Calculated properties

Crystal	Symmetry	Theory	Result
Zr6Si	I4/mmm	DFT-r2SCAN	net magnetic moment μ 0.00 μ_B/atom
Tc<sub>4</sub>Al<sub>6</sub>Sm<sub>6</sub>Sr<sub>9</sub>O<sub>35</sub>	No. 71	DFT-r2SCAN	volume per atom 12.1 A^3/atom